Calculated properties

When Ag3NbSe4 in P-42m (no spin) is calculated with r2SCAN meta-GGA, the volume is 27.0 A^3/atom.
When Cd4Te2SeS in I-42m is calculated with r²SCAN+rVV10, the volume is 30.4 A^3/atom.
When Ta3Ir in Pm-3n is calculated with GGA-PBEsol, the volume is 16.7 A^3/atom.
We ran r2SCAN meta-GGA on hexagonal YGaO3 in P63cm and found that its volume is 12.3 A^3/atom.